When CaAs2P (space group No. 2) is calculated with r2SCAN+rVV10, the volume is 22.0 Å^3/atom.
We ran r2SCAN+rVV10 on ordered Mg0.5Cd0.5SiAs2 (space group No. 82) and found that its magnetization M is 0.00 Bohr magnetons per atom.
When Zn3BeS4 (space group R3m) is calculated with r2SCAN meta-GGA, the computed band gap E_g is 3.17 eV.
When HfCrSi (space group No. 62) (spin-unpolarized) is calculated with r2SCAN meta-GGA, the G-modulus is 109 GPa and the Young's modulus E is 273 GPa.
When Mg2ZnTeS2 (space group Cmc21) is calculated with HSE06 hybrid DFT, the formation enthalpy is -1.20 eV/atom.
We ran r2SCAN meta-GGA on Fe5Ge2 (space group C2/m) and found that its largest atomic magnetic moment is 2.74 Bohr magnetons, its saturation magnetization is 1.75 T, its magnitude of the spin polarisation P at the Fermi energy is 39 % and its energetic preference for ferromagnetism over the lowest-lying alternative ordering is 73 meV per magnetic atom.
When substitutional Zn on the Ga site (Zn(Ga)) in ordered AgGaTe1.5S0.5 (space group No. 5) is calculated with a hydrogen-like model (on r2SCAN+rVV10's band mass) (remark: a hydrogen-like estimate), the depth ΔE of the deepest defect level from the closer of E_c and E_v is 0.03 eV and the depth of the impurity acceptor level above the top of the valence band is 0.03 eV.
We ran optB86b-vdW on Ta2S (space group No. 63) (spin-unpolarized) and found that its crystal density is 11.95 g/cm^3 and its DOS at the Fermi level is 0.669 per eV per atom.